When antipolar Pbca-ZrO<sub>2</sub> with 3.12% of the host cations replaced by germanium and 3.12% by cerium (zero pressure, one Zr<sub>30</sub>GeCeO<sub>64</sub> SQS) is calculated with LDA (remark: not checked against measurements), the shortest lattice parameter of the pseudocubic cell is 4.996 angstrom, the median of the three pseudocubic lattice parameters is 5.036 angstrom and the longest pseudocubic axis is 5.206 angstrom.